DFT results

| Compound | Symmetry | Case | Method | Remark | Result |
|---|---|---|---|---|---|
| Fe2AlO4 spinel | Fd-3m | - | r2SCAN+U | the crystal is unstable | O<sub>2</sub> release energy 5.34 eV per molecule |
| monoclinic Ti<sub>2</sub>Zr<sub>2</sub>N<sub>3</sub> | C2/m, No. 12 | - | r2SCAN | - | net magnetization 0.0 Bohr magnetons per atom |
| monoclinic MnMoC | P2/m, No. 10 | (10-1) facet | r2SCAN | - | electron work function 4.0 eV |
| monoclinic WV<sub>2</sub>O<sub>7</sub> | P2<sub>1</sub>, No. 4 | - | r2SCAN+U+rVV10 | the magnetic order is undecided | largest atomic magnetic moment 0.91 Bohr magnetons; saturation magnetization 0.22 T; energy gain of the FM state over the most stable alternative spin configuration 0.0 meV per magnetic atom |